According to r²SCAN ΔSCF on r²SCAN+rVV10 geometries, a surface Co atom (bonded to 7 Si, and to Si of the adsorbate; 0.4 Å below the adsorbate-free surface's top heavy atom) beside reacted SiF4 (split into F3Si (on Co) and F (on Si)) on adsorbate-free (111) surface of CoSi2 with Si/Co/Si as its top three atomic layers (coverage 0.91 per nm²) (remark: its lab check passed, but had no case like this; its calibration, in a metal, may not carry over; other products may be lower) has a Co 2p3/2 BE (vs. EF, one-point calibration to experiment) of 778.68 eV.

At the PBEsol ΔSCF on r²SCAN+rVV10 geometries level, a surface Co atom (bonded to 9 Co, and to Al of the adsorbate; level with the adsorbate-free surface's top heavy atom; one of 3 alike) beside reacted AlMe2Cl (split into CH3Al (on Co), CH3 (on Co) and Cl (on Co)) on adsorbate-free Co (0001) facet (coverage 1.19 per nm²) (remark: its lab check passed, but had no case like this; its calibration, in a metal, may not carry over; other products may be lower; about the mean of a spin-split line) shows a Co 2p3/2 BE (vs. EF, one-point calibration to experiment) of 778.19 eV.